Q: What does r2SCAN+rVV10 give for B1-phase AlN with Sr occupying 4.17% and Hf occupying 4.17% of cation sites (fully relaxed, single Al44Sr2Hf2N48 SQS) (remark: not checked against measurements)?
A: The lattice constant a is 4.129 angstrom.

Q: What does HSE06 ΔSCF on r2SCAN+rVV10 geometries give for a surface N atom (bonded to 3 Si; 2.0 Å below the adsorbate-free surface's top heavy atom; N-Si 1.72 to 1.75 Å) beside reacted SiH4 (split into SiH3 (on N) and H (on Si)) on bare (10-10) β-Si3N4 (surface coverage 0.76 nm⁻²) (remark: its lab check passed, but had no case like this; other products may be lower)?
A: The N 1s core ionization energy (relative to the vacuum level of the surface with no adsorbate, calibrated using one experimental peak) is 402.81 eV and the ΔBE(N 1s) vs. the substrate peak is -0.78 eV.

Task: estimate the r2SCAN result for an As dangling bond (backed by one Al, one Ga and one In) near the interface of Al2O3 on As-terminated In0.5Ga0.5As(001) (1.0 Å into the In0.5Ga0.5As from interface 2, the lower As-terminated (001) face of In0.5Ga0.5As against Al2O3, total charge 0, reaction: As-H + HCl → As-Cl + H2) (remark: one path at one site in one model; an end point may not be fully relaxed; more than one step, with one saddle converged; not checked against measurements).
Answer: transition-state energy relative to the isolated neutral passivated site and gas-phase HCl 1.46 eV

Task: estimate the CCSD(T)//ωB97X-D3(BJ) result for the ligand-exchange pathway from WOF4 + GeH4 to WH(O)F3 + GeH3F in the gas phase (remark: not checked against measurements).
Answer: ΔH of reaction at 298 K 80.7 kJ/mol

Q: What does r2SCAN give for an As dangling bond (backed by two Ga and one Al) near the interface of Al2O3 on As-terminated GaAs(001) (1.0 Å into the GaAs from interface 2, the lower As-terminated (001) face of GaAs against Al2O3, total charge +1, reaction: among the atoms of As-H, a step that breaks As-H and forms As-H and As-As) (remark: one path at one site in one model; a more direct path may be much lower; not checked against measurements)?
A: The Ea (forward) is 1.07 eV and the barrier height for the reverse reaction is 1.42 eV.

Q: What does r2SCAN molecular dynamics give for one impact of a neutral 25 eV Br atom on bare (-111)-oriented monoclinic HfO2 surface (normal impact, aimed 0.1 Å from the top Hf atom, perpendicular distances of the path 1.69 Å to O level with the top and 0.10 Å to Hf 0.9 Å below the top, slab temperature 0 K) (remark: not checked against measurements; one trajectory, not a mean)?
A: The number of slab bonds that remain broken is 0.00.

Q: What does LDA on r2SCAN+rVV10 geometries give for a shorted capacitor of polar (Pca21) Hf0.5Zr0.5O2 (001) between Ti-ended TiN(111) electrodes (8 cation planes thick, ordered alloy, rock-salt TiN strained to fit the film, abrupt single-domain model, polarization counted from cubic fluorite, with 1/2 O added for each outermost cation at its top interface) (remark: not checked against measurements; electrons in the film probably pin an interface's barrier; such voltages were far off in lab checks, mostly with the wrong sign)?
A: The built-in voltage (ΦBn,top − ΦBn,bottom)/q at D = 0 is 0.04 V.

Task: estimate the r2SCAN result for Ca/Mo co-substituted Pca2₁ HfO2 (Ca on 3.12% of cation sites, Mo on 3.12% of cation sites) (fully relaxed, one Hf30CaMoO64 SQS, lowest unconstrained polarization switching pathway found for 32 f.u.) (remark: not checked against measurements).
Answer: ferroelectric switching barrier 44.0 meV per formula unit

Task: estimate the r2SCAN on r2SCAN+rVV10 geometries result for the adsorbed product of the step NH3 → NH2* + H* (NH3 dissociates at a bond to H) on bare β-Ga2O3(010) (coverage 0.73 per nm²) (remark: the surface is metastable, as it has a lower form; the product may have lower forms).
Answer: change in vacuum level on adsorption (after minus before) -0.81 eV

Task: estimate the r2SCAN result for tetragonal P42/nmc HfO2 with Sc and Mo substituting 6.25% and 3.12% of the cations, respectively (fully relaxed, single Hf29Sc2MoO64 SQS) (remark: not checked against measurements; the tetragonal cell is distorted, and is tetragonal only on average).
Answer: direction-averaged optical permittivity 4.79

Q: What does HSE06 give for Se(O) in α-BeO (Δμi = 0 for all elements, relative to the elemental phases) (remark: an unsure finite-size correction; not checked against measurements)?
A: The ΔEf(q = +6) with the Fermi energy at the VBM is 2.27 eV.

Q: What does ωB97X-D3(BJ) give for the transition state of the gas-phase abstraction Ti(CH3)2Cp2 + H → Ti(CH2)(CH3)Cp2 + H2 (S = 1/2 pathway)?
A: The breaking C–H bond length is 1.32 angstrom, the C–H Mayer BO (bond being broken) is 0.50, the d(H–H) of the forming bond is 0.96 angstrom and the Mayer bond order of the nascent H–H bond is 0.44.

Q: What does HSE06 on r2SCAN geometries give for a metal with a share of the trapped electrons at an O vacancy holding one H (charge -1; with two electrons trapped on metals) in amorphous In-Ga-Zn oxide (In:Ga:Zn = 3:2:1) (remark: such values missed their lab check; a learned potential made the glass; most sites may ionize in a larger cell; some sites include a lasting rearrangement of the glass; most sites are probably less stable than at charge +1)?
A: The mean absolute ⁷¹Ga quadrupolar coupling constant C_Q over 18 sites where that atom is Ga is 24.1 MHz, the minimum absolute ⁷¹Ga quadrupolar coupling constant C_Q among 18 sites where that atom is Ga is 6.2 MHz, the upper end of the range of unsigned ⁷¹Ga quadrupole couplings C_Q at 18 such gallium sites is 49.0 MHz, the standard deviation (1σ) of the magnitude of the ⁷¹Ga quadrupolar coupling constant C_Q over 18 sites where that atom is Ga is 11.8 MHz, the mean absolute ⁷¹Ga quadrupolar coupling constant C_Q for the 13 GaO_3 sites is 25.2 MHz and the mean absolute ⁷¹Ga quadrupolar coupling constant C_Q for the 3 GaO_4 sites is 11.6 MHz.

Task: estimate the optB88-vdW//rev-vdW-DF2 result for AlCl3 adsorbed on the N(CH3)2-precovered (4.3 nm⁻²), Al/Sc-terminated Al3Sc(111) surface (supercell area of 1.16 nm²) (remark: the same calculation in rev-vdW-DF2 missed its lab check on clean surfaces; the layer rearranges into a higher form than its reference, and a lower one may exist; it binds differently on the clean surface).
Answer: ΔΔE_ads vs. clean surface (positive = weaker binding) 0.41 eV

Q: What does ωB97M-V/SMD//B3LYP-D4 give for H3PO4-assisted hydrolysis of the Si–O bond in SiH3-OH in water (3 extra explicit H2O, [etchant] = 1 M, associative pathway) (remark: this method missed its lab check)?
A: The ΔG‡ component at 25 °C from the electronic energy in vacuum is -8.0 kJ/mol, the continuum solvation correction ΔΔG_solv to the free-energy barrier at 25 °C is 9.3 kJ/mol, the zero-point energy contribution to the Gibbs free energy of activation at 25 °C is 11.0 kJ/mol, the thermal enthalpy term ΔH‡_therm of the Gibbs energy of activation at 25 °C is 0.1 kJ/mol and the entropic contribution (−TΔS‡) to the Gibbs free energy of activation at 25 °C is 44.7 kJ/mol.

Task: estimate the r2SCAN+rVV10 result for octafluorocyclobutane adsorbed on Si(100)-(2×1), with one NH2 and one H on each dimer, and every NH2 on the same side of the row (intact molecule, surface coverage 0.85 nm^-2) (remark: not checked against measurements).
Answer: adsorption energy, defined as E(adsorbate/surface) − E(surface) − E(free adsorbate) -0.35 eV